First-principles data

compound	symmetry	system	method	result
La3Os	Pnma	-	r2SCAN	atomic volume 31.4 Å³ per atom
stannite Ag2ZnSnS4	-	temperature: 300, mass of: Ag, mass: 63.5	Boltzmann equation in r²SCAN, with Ag's mass set to 63.5	relative coherence contribution to the lattice thermal conductivity at 300 K (BTE, r2SCAN, one element's mass changed) 10.65 %; four-phonon contribution to the total scattering rate of heat-carrying phonons at 300 K with one element's mass modified (BTE, r2SCAN) 34.6 %; mean free path above which phonons carry half of the heat at 300 K (Boltzmann transport equation, r²SCAN, altered mass for one element) 16.4 nm; BTE-calculated LTC along the a axis at 300 K using r2SCAN with one element assigned a different mass 1.70 W/(m·K); r2SCAN lattice thermal conductivity κ_lat in the b direction at 300 K from the Boltzmann transport equation with one element's mass altered 1.70 W/(m·K); κL along c at 300 K (r2SCAN BTE, mass of one atomic species changed) 1.16 W/(m·K)
ErZnAsO	P4/nmm	-	r2SCAN	bulk modulus B 87 GPa
RbScO2	P63/mmc	-	GW (G0W0 from r²SCAN)	theoretical band gap 5.99 eV